PBEsol+DMFT predicts that CrMoN₂ (space group Cm) has a largest lasting moment of a d shell in the paramagnet of 2.256 μB and a largest instantaneous moment of a d shell of 2.721 μB.
LDA (VWN) predicts that Ti₃C₂N (space group Immm) has a density of states within about 0.2 eV of the Fermi level of 0.272 states/eV per atom.
DFT-PBEsol predicts that CaCoF₅ (space group C2/m) (-1% equibiaxial strain in (001)) has a volume of 14.2 Å³/atom.
rVV10 gives CClSb (space group I4mm) (under an applied pressure of 1.5 GPa) a volume of 29.5 Å³/atom.
PBEsol+DMFT gives CoSnO₃ (space group R3̄) (-3% axial strain along [0001] at fixed cross-section) a largest lasting moment of a d shell in the paramagnet of 2.880 μB and a largest instantaneous moment of a d shell of 2.902 μB.
HSEsol gives a sheet of Sn4Se3Te (on the lattice of Ge4Se3Te) (remark: doubtful: the cells may differ in a second way, such as a distortion that only some of them made, so their differences needn't come from the stated change) a theoretical smallest direct gap of 0.647 eV and a hole mass (harmonic mean over directions) of 0.095 m_e.
DFT-r2SCAN gives Hg₅ZnSe₃Te₃ (space group P3m1) a density of 7.431 g/cm³, a mean distance to the nearest neighbour of 2.669 Å, a lattice constant a of 4.453 Å, a lattice constant c of 21.96 Å and a mean distance from the Hg site to its 4 nearest neighbours of 2.754 Å.
DFT-r2SCAN gives Sr₄TeSe₃ (space group Imma) a formation energy of -2.27 eV/atom.
DFT-PBEsol predicts that IrCu (space group I4₁/amd) has an elastic constant C13 of 229.6 GPa, an elastic constant C33 of 396.2 GPa, an elastic constant C44 of 136.8 GPa, a Poisson's ratio (Hill average) of 0.344, a longitudinal speed of sound in a polycrystal of 4.891 km/s and a transverse speed of sound in a polycrystal of 2.386 km/s.
PET-OMat-S (machine-learned potential) gives Ag₅Zn₄ (space group I4/mmm) a volume of 16.6 Å³/atom.
DFT-PBEsol gives BaLa₄Y₄ (space group I4/mmm) (in the BaSr₄Y₄ lattice) a mean distance to the nearest neighbour of 3.682 Å and a mean distance from the La site to its 12 nearest neighbours of 3.795 Å.
DFT-PBEsol predicts that Ca2LuWO6 (space group C2/m) has a theoretical band gap of 0.00 eV.